Calculated properties

crystal  method  distance to the nearest Ru atom (at its lowest site) [Å]  height above the clean surface's outermost atom (at its lowest site) [Å]  Bader charge (at its lowest site) [e]  magnitude of its Hirshfeld spin moment (at its lowest site) [μB]
isolated Bi atom on Ru(0001) precovered with 1 ML of fcc-site H  r²SCAN+rVV10  2.71  1.26  0.43  0.00